Computed values

1. CdBe4S3Se2 (R3m), neutral O interstitial, 40-atom cell, from the pure elements: r²SCAN+D3(BJ)-ATM E_form -0.22 eV
2. ordered Ge0.375Si0.625 (Amm2), neutral vacancy on the Si sublattice (site 2 of 4), 32-atom cell, Ge-rich growth conditions: DFT (PBEsol) (remark: doubtful) E_form 2.72 eV